formula	symmetry	system	theory	result	measured
tetragonal CaPdHg5	P4/mmm	(112) face	r2SCAN	surface energy 0.52 J/m²	-
orthorhombic GdAl4	Imma	-	r2SCAN	D_calc 4.63 g/cm³; energy relative to competing phases 11 meV atom⁻¹; cohesive energy 4.03 eV/atom; electronic DOS g(EF) 0.23 per eV per atom	GdAl4 (phase not stated): density = 4.568 g/cm³ (X-ray density)